Simulation summary

Cs3As5O9 (space group P31m), neutral As vacancy (site 2 of 2), 34-atom cell
functional: r2SCAN meta-GGA
net spin moment of the cell: 1 μB
largest spin moment on one atom: 0.500 μB

RhCo (space group R-3m), (10-11) surface, 6.7 Å film
functional: GGA-PBEsol
work function: 4.9 eV

InGa3Al2N6 (space group P3m1), neutral Li interstitial, 36-atom cell, from the pure elements
functional: GGA-PBE
remark: doubtful: it includes the strain energy of another functional's geometry
formation energy: 1.9 eV

O<sub>8</sub>Si<sub>2</sub>SnTi (space group P3m1)
functional: WC
hole mass (harmonic mean over directions): 1.684 m_e